rev-vdW-DF2 predicts that MeSH adsorbed on Mo(110), with half a layer of O in threefold hollows (2×1) (non-dissociative adsorption, θ = 0.89 nm⁻²) (remark: not checked against measurements; at best metastable, as a reacted form is lower in r2SCAN+rVV10) has an adsorption energy (negative if bound) of -1.07 eV.